Simulation summary

1. La-In-Al compound LaIn2Al (No. 123): hybrid DFT (HSE06) bulk modulus 58 GPa
2. Ba2AuO2Br (No. 166): BEEF-vdW bulk modulus 37 GPa
3. scandium yttrium nitride (Sc5YN6) (No. 10): DFT (PBEsol) bulk modulus 203 GPa
4. HfZr2S4Se2 (No. 164): optB88-vdW bulk modulus 39 GPa
5. LuNbS2O2 (C2): SevenNet-l3i5+D3(BJ) (machine-learned potential) bulk modulus 101 GPa
6. Y2ZnNiB2N2 (P-4m2): DFT (PBEsol) bulk modulus 177 GPa
7. GaAl4PSb4 (No. 160): DFT (PBEsol) bulk modulus 58 GPa
8. scandium indium zinc selenide (ScInZnSe3) (No. 63): DFT (PBEsol) bulk modulus 34 GPa
9. MgHg2SSe2 (Cmc21): PET-OMat-S (machine-learned potential) bulk modulus 46 GPa
10. KRuSe2 (R3m): PET-OMat-S (machine-learned potential) bulk modulus 51 GPa
11. Zr-Ru-Rh compound Zr2RuRh (No. 225): DFT (PBEsol) bulk modulus 189 GPa
12. AcBr2I (No. 63): DFT (r2SCAN) bulk modulus 28 GPa
13. Zr-Cu-Al compound ZrCuAl2 (No. 63): DFT (PBEsol) bulk modulus 124 GPa
14. inverse perovskite Ti3InN: PET-OMAD-S (machine-learned potential) bulk modulus 147 GPa
15. Li2CrOBr5 (No. 8): DFT (PBEsol) bulk modulus 14 GPa
16. CdY2SiO6 (No. 148): DFT (PBEsol) bulk modulus 143 GPa
17. In3BNP3 (No. 8): DFT (PBEsol) bulk modulus 79 GPa
18. tungsten tantalum nitride (W3TaN4) (No. 6): PET-MAD-S 1.6 (machine-learned potential) bulk modulus 283 GPa
19. Li-Al-Sn compound LiAlSn (No. 216), on the lattice of LiAlGe: PET-OMAD-S (machine-learned potential) bulk modulus 105 GPa
20. Ir-Ni-Cu-Al compound IrNiCuAl (No. 216): HISS bulk modulus 219 GPa
21. SrPbF6 (R-3): SG4 bulk modulus 7 GPa
22. Ta-Ni-Pt compound Ta6NiPt (No. 200): BEEF-vdW bulk modulus 213 GPa
23. Ti2NbCoIr2Al6 (No. 38): DFT (PBEsol) bulk modulus 164 GPa
24. YPdZnGe2 (I-4m2): DFT (PBEsol) bulk modulus 111 GPa